DFT results

According to optPBE-vdW, the Sr5AgZn4 (101) surface (P4/mmm, No. 123) (14.9 Å film) has a work function φ of 3.21 eV.

According to hybrid DFT (HSE06), the Sc5Co (100) surface (C2/m, No. 12) (10.1 Å film) has a work function φ of 3.17 eV.

According to MACE-MPA-0 (machine-learned potential), FeCu4SeS3 (Cm, No. 8) has a transverse acoustic velocity v_T in polycrystalline form of 2.537 km s⁻¹ and a Debye temperature from elastic constants of 323.6 K.

At the HISS level, substitutional Cd on the Si site (Cd(Si)) in cubic BaSi2 (6.25% Cd) shows a calculated max. energy gap near E_F of 0.259 eV and a calculated electronic gap between occupied and empty levels of 0.259 eV. Experimentally, undoped BaSi2 (phase not stated) has a band gap of 1.3 eV (indirect, approximate).